DFT results

r2SCAN+rVV10 predicts that Hg4SiO4 (I41/a, no. 88) has a density of 9.71 g/cm³ and a cohesive energy per atom of 3.34 eV atom⁻¹.

DFT-r2SCAN gives Al4CoFe (P4/mmm, no. 123) a density of 3.98 g/cm³, a ΔE vs. competing phases of 283 meV/atom, a cohesive energy per atom of 4.02 eV atom⁻¹ and a Fermi-level density of states of 0.63 per eV per atom.

DFT-r2SCAN gives Mo3N4 (P-31m, no. 162) a density of 7.61 g/cm³, a cohesive energy per atom of 5.69 eV atom⁻¹ and a Fermi-level density of states of 0.224 per eV per atom.

r2SCAN+rVV10 gives AlIn2AsSe3 (Cm, no. 8) a density of 4.96 g/cm³, a ΔE vs. competing phases of 34 meV/atom and a cohesive energy per atom of 3.56 eV atom⁻¹.

r2SCAN+U predicts that molybdenum(IV) oxide (I41/amd, no. 141) has a density of 5.47 g/cm³ and a Fermi-level density of states of 0.171 per eV per atom. Measurements on MoO2 (P21/c) find a density of 6470 kg/m³ (298 K).

DFT-r2SCAN predicts that IrAu2O3 (Pmn21, no. 31) has a density of 12.31 g/cm³, a ΔE vs. competing phases of 48 meV/atom, a cohesive energy per atom of 4.21 eV atom⁻¹ and a Fermi-level density of states of 0.32 per eV per atom.

DFT-r2SCAN predicts that IrMnSi (Pnma, no. 62) has a density of 10.71 g/cm³, a ΔE vs. competing phases of -122 meV/atom, a cohesive energy per atom of 5.72 eV atom⁻¹ and a Fermi-level density of states of 0.05 per eV per atom.

DFT-r2SCAN gives TiZn3O5 (Pca21, no. 29) a density of 5.23 g/cm³, a ΔE vs. competing phases of 24 meV/atom and a cohesive energy per atom of 4.77 eV atom⁻¹.

r2SCAN+rVV10 gives Rb2Li8Ca7B54F8 (P4mm) a density of 2.57 g/cm³, a ΔE vs. competing phases of 34 meV/atom and a cohesive energy per atom of 5.70 eV atom⁻¹.

DFT-r2SCAN gives CsCl-type LaIn (Pm-3m) a density of 6.80 g/cm³, a ΔE vs. competing phases of 18 meV/atom, a cohesive energy per atom of 3.81 eV atom⁻¹ and a Fermi-level density of states of 0.42 per eV per atom.

r2SCAN+rVV10 gives PtNiS2 (P41, no. 76) a density of 8.42 g/cm³, a ΔE vs. competing phases of 20 meV/atom and a cohesive energy per atom of 4.79 eV atom⁻¹.

DFT-r2SCAN predicts that Pd2VTiSi2 (P21/m, no. 11) has a density of 7.05 g/cm³, a ΔE vs. competing phases of 42 meV/atom, a cohesive energy per atom of 5.20 eV atom⁻¹ and a Fermi-level density of states of 0.33 per eV per atom.

DFT-r2SCAN predicts that Cd2Os2O7 (Fd-3m) has a density of 8.99 g/cm³, a ΔE vs. competing phases of -87 meV/atom and a cohesive energy per atom of 4.72 eV atom⁻¹.

DFT-r2SCAN predicts that VGe (P213, no. 198) has a density of 7.23 g/cm³, a ΔE vs. competing phases of 75 meV/atom, a cohesive energy per atom of 4.54 eV atom⁻¹ and a Fermi-level density of states of 0.46 per eV per atom.

DFT-r2SCAN gives Ni24Mn3Ge5 (R-3m, no. 166) a density of 9.06 g/cm³, a ΔE vs. competing phases of 11 meV/atom, a cohesive energy per atom of 4.62 eV atom⁻¹ and a Fermi-level density of states of 0.56 per eV per atom.

DFT-r2SCAN predicts that SrTcO3 (Pm-3m) has a density of 6.24 g/cm³, a ΔE vs. competing phases of 10 meV/atom and a cohesive energy per atom of 5.73 eV atom⁻¹.